SrAgAlGa5 intermetallic (space group P4mm); HSE12s; density of electronic states g(E) within roughly 0.4 eV on either side of the Fermi level 0.243 states/eV per atom